First-principles data

| Compound | Space group | Case | Method | Remark | Result |
|---|---|---|---|---|---|
| TaMo2B2 | P4/mbm | r2SCAN structure | r2SCAN | - | resistivity–mean free path product for transport along a, constant-λ approximation 10.0 ×10⁻¹⁶ Ω m²; c-axis ρ₀λ figure of merit in the constant-mean-free-path approximation 10.7 ×10⁻¹⁶ Ω m²; ratio λ/⟨σ⟩ of mean free path to direction-averaged conductivity (constant λ) 10.2 ×10⁻¹⁶ Ω m² |
| GaN(10-10) surface with one NH2 on every surface Ga atom and one H on every surface N atom | - | etch step *NH + HCl(g) → Cl (on 1 Ga) + *NH-H (HCl splitting its H-Cl bond), 0.99 nm² cell | HSE06-D3(BJ)//r2SCAN+rVV10 | not checked against measurements | reaction energy ΔEr (product relative to isolated reactants) 0.86 eV |